Simulation summary

GGA-PBEsol predicts that L10 NiFe in P4/mmm has a density of states within about 0.2 eV of the Fermi energy of 0.636 states/eV per atom, an avg. Fermi velocity vF of 4.565 10⁵ m/s, a spin polarization around the Fermi energy of -31.71 %, a G_VRH of 101.3 GPa, a VRH-averaged elastic modulus E of 260.9 GPa and a c11 of 385.8 GPa.
r²SCAN predicts that a freestanding sheet of BSb (under an in-plane biaxial strain of +2.4%) has a calculated minimum direct energy gap of 0.517 eV.
GGA-PBEsol predicts that KGeI3 in Pm-3m (remark: doubtful: the gap is so narrow that the bands may be inverted) has a hole effective mass mh* harmonically averaged over directions of 0.020 m_e.
r²SCAN gives Al2In3P5 in R3m, No. 160 (remark: without LO-TO splitting) a maximum zone-center phonon frequency (no LO-TO splitting) of 457 1/cm.
r²SCAN predicts that OsNa2Cl3Br3 in Fmm2, No. 42 has a net magnetic moment μ of 0.2 μ_B/atom.
PET-OMat-S (machine-learned potential) predicts that K2TeCl3I3 in R3m, No. 160 has a frequency of the lowest Γ-point optical mode (negative values denote imaginary frequencies) of -37.72 1/cm.
r²SCAN gives a freestanding sheet of CrVCl6 (uniaxially strained in-plane by -1%, normal to a shortest lattice vector) a net magnetic moment μ of 0.6 μ_B/atom.
GGA-PBE predicts that a freestanding sheet of VMoS4 has a work function Φ of 5.3 eV.
SCAN gives Al2Nb3ZrC2 in P3m1, No. 156 (under an applied pressure of 6 GPa) a density of states within about 0.2 eV of the Fermi energy of 0.355 states/eV per atom.
GGA-PBEsol predicts that InAu2 in P63/mmc, No. 194 has a density of states within about 0.2 eV of the Fermi energy of 0.286 states/eV per atom.
GGA-PBE gives NbVO4 in P-421m, No. 113 (↑↓↑↓ spin stacking of (100) planes) a volume per atom of 11 Å^3/atom.
DFT-LDA gives SnPb3O4 in Pm, No. 6 (biaxially strained by -2% in the (001) plane) (remark: doubtful: the k-points may have missed a band edge, or a crossing of bands) an average electron effective mass of 0.28 m_e.